DFT results

PtHg4Cu3 (space group Pmmm, No. 47)
functional: rVV10
remark: doubtful: it includes the strain energy of another functional's geometry
formation energy: 0.23 eV/atom

AuHg2GaTe4 (space group I-4, No. 82)
functional: r2SCANh
remark: doubtful: the run may have ended in a false, metastable or unconverged electronic or spin state
theoretical band gap: 0.17 eV

Co2Pt2Ni3Al7 (space group P4/mmm, No. 123)
functional: MACE-MPA-0 (machine-learned potential)
shear modulus (Hill average): 64.66 GPa
Young's modulus (Hill average): 173.8 GPa
elastic constant C11: 242.0 GPa
elastic constant C12: 146.9 GPa
elastic constant C13: 170.9 GPa
elastic constant C33: 214.1 GPa

C6H8N2O3 (space group C2/c, No. 15)
functional: r2SCAN+D3(BJ)
mean electron effective mass: 3.40 m_e

Y2Si2Se7 (space group C2/m)
functional: DFT (r2SCAN)
density: 4.184 g/cm³
mean distance to the nearest neighbour: 2.364 Å
lattice constant a: 9.218 Å
lattice constant b: 11.26 Å
lattice constant c: 6.152 Å
β of the conventional cell: 101.9 °

Ca2Nb2O7 (space group C2/m), -2% biaxial strain in the (001) plane
functional: DFT (PBEsol)
remark: doubtful
mean electron effective mass: 2.91 m_e

Cs2FeBrF6 (space group I4/mmm, No. 139), +1.2% uniaxial strain along [110]
functional: HSE12
largest spin moment on one atom: 4.363 μB

tungsten trisulfide (WS3) (space group Pm-3m, No. 221), +1% uniaxial strain along [111], other dimensions held
functional: DFT-LDA
energy relative to the unstrained cell: 1.092 meV/atom
uniaxial stress, positive in tension: 1.431 GPa